According to RPBE ΔSCF on r2SCAN+rVV10 geometries, a Si atom (bonded to 2 H and 2 I, and to O of the surface) of intact adsorbed SiH2I2 on Ir(111)-(2×2)-O (θ = 1/4, fcc sites) (adsorbed at an areal density of 0.98/nm²) (remark: not checked against measurements; at best metastable, as a reacted form is lower) has a core-level Si 2p3/2 binding-energy shift (relative to Si bonded to 2 H and 2 I in gaseous SiH2I2, after adding the adsorbate-free surface's work function) of -1.82 eV.
At the HSE06 ΔSCF on r2SCAN+rVV10 geometries level, a Si atom (in Cl3Si; bonded to 3 Cl, and to Ge of the surface) of reacted SiCl4 (split into Cl3Si (on Ge) and Cl (on Ge)) on pristine p(2×2)-reconstructed Ge(100) with buckled dimers (adsorbed at an areal density of 0.78/nm²) (remark: not checked against measurements; other products may be lower) shows a core-level Si 2p3/2 binding-energy shift (relative to Si bonded to 4 Cl in gaseous SiCl4) of -3.13 eV.
At the PBEsol ΔSCF on r2SCAN+rVV10 geometries level, a Si atom (bonded to 3 H, and to 2 Mo of the surface) of intact adsorbed Si2H6 on Mo(110), with half a layer of O in threefold hollows (2×1) (coverage 0.89 per nm²) (remark: not checked against measurements; partly dissociated, with a bond stretched by over 18%) shows a core-level Si 2p3/2 binding-energy shift (relative to Si bonded to 3 H and Si in gaseous Si2H6, after adding the adsorbate-free surface's work function) of -1.97 eV.
At the RPBE ΔSCF on r2SCAN+rVV10 geometries level, a Si atom (in H3NSi3; bonded to H and N, and to 3 Rh of the surface; one of 3 alike) of reacted trisilylamine (split into H3NSi3 (on Rh) and 6 × H (on Rh)) on bare Rh(111) (coverage 1.01 per nm²) (remark: not checked against measurements; other products may be lower) shows a core-level Si 2p3/2 binding-energy shift (relative to Si bonded to 3 H and N in gaseous SiH3(NSi2H6), after adding the adsorbate-free surface's work function) of -2.43 eV.
At the r2SCAN ΔSCF on r2SCAN+rVV10 geometries level, a Si atom (in C2H7OSi; bonded to O and 2 C, and to O of the surface) of reacted SiMe3(OH) (split into C2H7OSi (on Al and O) and CH3 (on Al)) on clean α-Al2O3(0001) surface (adsorbed at an areal density of 0.73/nm²) (remark: not checked against measurements; other products may be lower) shows a core-level Si 2p3/2 binding-energy shift (relative to Si bonded to O and 3 C in gaseous SiMe3(OH)) of 0.90 eV, an initial-state part of the Si 2p3/2 shift (relative to Si bonded to O and 3 C in gaseous SiMe3(OH)) of 1.84 eV and a final-state (screening) part of the Si 2p3/2 shift (relative to Si bonded to O and 3 C in gaseous SiMe3(OH)) of -0.94 eV.
According to PBEsol ΔSCF on r2SCAN+rVV10 geometries, a Si atom (bonded to 3 C and Cl) of intact adsorbed SiMe3Cl on clean β-Si3N4(0001) surface (adsorbed at an areal density of 0.67/nm²) (remark: not checked against measurements; the surface is metastable, as it has a lower form; at best metastable, as a reacted form is lower) has a core-level Si 2p3/2 binding-energy shift (relative to Si bonded to 3 C and Cl in gaseous SiMe3Cl) of 0.54 eV.
According to r2SCAN ΔSCF on r2SCAN+rVV10 geometries, a Si atom (in C3H10NOSi; bonded to O, N and C, and to O of the surface) of the adsorbed product of the step O-SiMe2(NMe2)* + H2O → O-SiMe(NMe2)(OH)* + CH4 (earlier: SiMe2(NMe2)2 binds at O-H and loses NMe2 as HNMe2) on α-cristobalite SiO2(101) with 4.9 single silanols per nm² (coverage 0.61 per nm²) (remark: not checked against measurements; the product may have lower forms) has a core-level Si 2p3/2 binding-energy shift (relative to Si bonded to 2 N and 2 C in gaseous SiMe2(NMe2)2) of 1.54 eV, an initial-state part of the Si 2p3/2 shift (relative to Si bonded to 2 N and 2 C in gaseous SiMe2(NMe2)2) of 1.78 eV and a final-state (screening) part of the Si 2p3/2 shift (relative to Si bonded to 2 N and 2 C in gaseous SiMe2(NMe2)2) of -0.24 eV.
At the PBEsol ΔSCF on r2SCAN+rVV10 geometries level, a Si atom (in C2H6NSi; bonded to N, and to 3 Ru of the surface) of reacted SiH3(NMe2) (split into C2H6NSi (on Ru) and 3 × H (on Ru)) on pristine Ru(0001) (adsorbed at an areal density of 0.99/nm²) (remark: not checked against measurements; other products may be lower) shows a core-level Si 2p3/2 binding-energy shift (relative to Si bonded to 3 H and N in gaseous SiH3(NMe2), after adding the adsorbate-free surface's work function) of -1.86 eV.
According to r2SCAN ΔSCF on r2SCAN+rVV10 geometries, a Si atom (bonded to 2 H and 2 N, and to O of the surface) of intact adsorbed SiH2(NHtBu)2 on hydroxylated monoclinic HfO2(-111), with 2.3 terminal OH and 2.3 bridging OH per nm² (coverage 0.76 per nm²) (remark: not checked against measurements) has a core-level Si 2p3/2 binding-energy shift (relative to Si bonded to 2 H and 2 N in gaseous SiH2(NHtBu)2) of -0.43 eV, an initial-state part of the Si 2p3/2 shift (relative to Si bonded to 2 H and 2 N in gaseous SiH2(NHtBu)2) of 0.92 eV and a final-state (screening) part of the Si 2p3/2 shift (relative to Si bonded to 2 H and 2 N in gaseous SiH2(NHtBu)2) of -1.35 eV.
At the HSE06 ΔSCF on r2SCAN+rVV10 geometries level, a Si atom (in C3H9Si; bonded to 3 C, and to Si of the surface) of reacted SiMe3(OH) (split into C3H9Si (on Si) and OH (on Si)) on pristine p(2×2)-reconstructed Si(100) with buckled dimers (adsorbed at an areal density of 0.85/nm²) (remark: not checked against measurements; other products may be lower) shows a core-level Si 2p3/2 binding-energy shift (relative to Si bonded to O and 3 C in gaseous SiMe3(OH)) of -1.67 eV.
According to PBEsol ΔSCF on r2SCAN+rVV10 geometries, a Si atom (in Cl4Si2; bonded to 2 Cl and Si, and to Si of the surface) of reacted Si2Cl6 (split into Cl4Si2 (on Ni and Si) and 2 × Cl (on Si)) on NiSi(010) (clean surface, Pnma indexing, b = shortest axis) (adsorbed at an areal density of 0.89/nm²) (remark: not checked against measurements; the thin slab distorts; the surface is metastable, as it has a lower form; other products may be lower) has a core-level Si 2p3/2 binding-energy shift (relative to Si bonded to 3 Cl and Si in gaseous Si2Cl6, after adding the adsorbate-free surface's work function) of -3.38 eV.
According to r2SCAN ΔSCF on r2SCAN+rVV10 geometries, a Si atom (in C3H9Si; bonded to 3 C, and to Pt of the surface) of reacted SiMe3Cl (split into C3H9Si (on Pt) and Cl (on Pt)) on pristine Pt(111) (adsorbed at an areal density of 0.94/nm²) (remark: not checked against measurements; other products may be lower) has a core-level Si 2p3/2 binding-energy shift (relative to Si bonded to 3 C and Cl in gaseous SiMe3Cl, after adding the adsorbate-free surface's work function) of -2.10 eV, an initial-state part of the Si 2p3/2 shift (relative to Si bonded to 3 C and Cl in gaseous SiMe3Cl, after adding the adsorbate-free surface's work function) of 0.34 eV and a final-state (screening) part of the Si 2p3/2 shift (relative to Si bonded to 3 C and Cl in gaseous SiMe3Cl, after adding the adsorbate-free surface's work function) of -2.44 eV.
At the HSE06 ΔSCF on r2SCAN+rVV10 geometries level, a Si atom (in SiH3; bonded to 3 H, and to O of the surface) of the adsorbed product of the step O-H* + SiH3(NiPr2) → O-SiH3* + HNiPr2 on amorphous InGaZnO4 with 6.9 OH per nm² (coverage 0.86 per nm²) (remark: not checked against measurements; one small patch, and a learned potential made the glass; the surface is metastable, as it has a lower form; the product may have lower forms) shows a core-level Si 2p3/2 binding-energy shift (relative to Si bonded to 3 H and N in gaseous SiH3(NiPr2)) of -0.34 eV.
At the RPBE ΔSCF on r2SCAN+rVV10 geometries level, a Si atom (bonded to 2 H and 2 Cl, and to 2 Cu of the surface) of intact adsorbed SiH2Cl2 on pristine Cu(111) (adsorbed at an areal density of 1.14/nm²) (remark: not checked against measurements) shows a core-level Si 2p3/2 binding-energy shift (relative to Si bonded to 2 H and 2 Cl in gaseous SiH2Cl2, after adding the adsorbate-free surface's work function) of -2.73 eV.
At the RPBE ΔSCF on r2SCAN+rVV10 geometries level, a Si atom (bonded to H and 3 C) of intact adsorbed SiHMe3 on bare TiN(100) (coverage 0.86 per nm²) (remark: not checked against measurements; the hole is probably overscreened in this small cell) shows a core-level Si 2p3/2 binding-energy shift (relative to Si bonded to H and 3 C in gaseous SiHMe3, after adding the adsorbate-free surface's work function) of -1.32 eV.
According to PBEsol ΔSCF on r2SCAN+rVV10 geometries, a Si atom (in SiH2; bonded to 2 H, and to Co and 2 Si of the surface) of reacted SiH2I2 (split into SiH2 (on Co and Si) and 2 × I (on Co and Si)) on clean CoSi2(111) surface with Si–Co–Si trilayer termination (adsorbed at an areal density of 0.91/nm²) (remark: not checked against measurements; other products may be lower) has a core-level Si 2p3/2 binding-energy shift (relative to Si bonded to 2 H and 2 I in gaseous SiH2I2, after adding the adsorbate-free surface's work function) of -3.22 eV.
According to r2SCAN ΔSCF on r2SCAN+rVV10 geometries, a Si atom (in C2H6ClSi; bonded to 2 C and Cl, and to N of the surface) of reacted SiMe3Cl (split into C2H6ClSi (on Ga and N) and CH3 (on Ga)) on bare GaN(10-10) surface (adsorbed at an areal density of 1.01/nm²) (remark: not checked against measurements; other products may be lower) has a core-level Si 2p3/2 binding-energy shift (relative to Si bonded to 3 C and Cl in gaseous SiMe3Cl) of -0.17 eV, an initial-state part of the Si 2p3/2 shift (relative to Si bonded to 3 C and Cl in gaseous SiMe3Cl) of 1.30 eV and a final-state (screening) part of the Si 2p3/2 shift (relative to Si bonded to 3 C and Cl in gaseous SiMe3Cl) of -1.47 eV.
According to RPBE ΔSCF on r2SCAN+rVV10 geometries, a Si atom (in C6H15NSi; bonded to H and N, and to N and 3 Ta of the surface) of reacted SiH3(NiPr2) (split into C6H16NSi (on N and Ta) and H (on Ta)) on distorted cubic TaN(100) without adsorbates (adsorbed at an areal density of 0.65/nm²) (remark: not checked against measurements; the thin slab distorts; the surface is metastable, as it has a lower form; the slab is probably too thin, so it may be 0.4 eV off; other products may be lower) has a core-level Si 2p3/2 binding-energy shift (relative to Si bonded to 3 H and N in gaseous SiH3(NiPr2), after adding the adsorbate-free surface's work function) of -2.56 eV.
At the r2SCAN ΔSCF on r2SCAN+rVV10 geometries level, a Si atom (bonded to 3 H and N; one of 2 alike) of intact adsorbed trisilylamine on bare MgO(100) (coverage 0.71 per nm²) (remark: not checked against measurements; at best metastable, as a reacted form is lower) shows a core-level Si 2p3/2 binding-energy shift (relative to Si bonded to 3 H and N in gaseous SiH3(NSi2H6)) of -1.56 eV, an initial-state part of the Si 2p3/2 shift (relative to Si bonded to 3 H and N in gaseous SiH3(NSi2H6)) of -0.46 eV and a final-state (screening) part of the Si 2p3/2 shift (relative to Si bonded to 3 H and N in gaseous SiH3(NSi2H6)) of -1.10 eV.
According to RPBE ΔSCF on r2SCAN+rVV10 geometries, a Si atom (bonded to 2 H and 2 Cl) of intact adsorbed SiH2Cl2 on bare RuAl(110) (coverage 1.00 per nm²) (remark: not checked against measurements; at best metastable, as a reacted form is lower) has a core-level Si 2p3/2 binding-energy shift (relative to Si bonded to 2 H and 2 Cl in gaseous SiH2Cl2, after adding the adsorbate-free surface's work function) of -1.82 eV.
At the r2SCAN ΔSCF on r2SCAN+rVV10 geometries level, a Si atom (in Cl2Si; bonded to 2 Cl, and to 2 Co of the surface) of reacted SiCl4 (split into Cl2Si (on Co) and 2 × Cl (on Co)) on bare Co(0001) (coverage 1.19 per nm²) (remark: not checked against measurements; other products may be lower) shows a core-level Si 2p3/2 binding-energy shift (relative to Si bonded to 4 Cl in gaseous SiCl4, after adding the adsorbate-free surface's work function) of -4.75 eV, an initial-state part of the Si 2p3/2 shift (relative to Si bonded to 4 Cl in gaseous SiCl4, after adding the adsorbate-free surface's work function) of -1.42 eV and a final-state (screening) part of the Si 2p3/2 shift (relative to Si bonded to 4 Cl in gaseous SiCl4, after adding the adsorbate-free surface's work function) of -3.33 eV.
According to PBEsol ΔSCF on r2SCAN+rVV10 geometries, a Si atom (bonded to 2 H and 2 I) of intact adsorbed SiH2I2 on bare C54-TiSi2(001) (coverage 0.64 per nm²) (remark: not checked against measurements; the thin slab distorts; the surface is metastable, as it has a lower form; at best metastable, as a reacted form is lower) has a core-level Si 2p3/2 binding-energy shift (relative to Si bonded to 2 H and 2 I in gaseous SiH2I2, after adding the adsorbate-free surface's work function) of -3.05 eV.